{"formula": "LiBiCu2O4", "sg": "P4/nmm", "xc": "r2SCAN meta-GGA", "energy offset ΔE to the next same-spin valence band [eV]": 0.37}